Simulation summary

1T-tantalum diselenide
functional: rVV10
DOS within ~0.2 eV of EF: 0.555 states/eV per atom
⟨vF⟩: 4.922 10⁵ m/s